DFT results

bare InP(110), etch step *InCl + Cl2(g) → *InCl-Cl + Cl (on 1 P), where Cl is shared with In (Cl2 splitting its Cl-Cl bond; once the site has reacted with 1 Cl2), 1.47 nm² cell | r²SCAN+rVV10 (remark: the saddle covers only a later part of the step) | r(In-Cl) at the TS, bond formed: 2.87 Å | Cl···Cl separation in the transition state, a bond that is broken: 3.31 Å | lower bound on ν‡, the imaginary frequency at the saddle point: 45 1/cm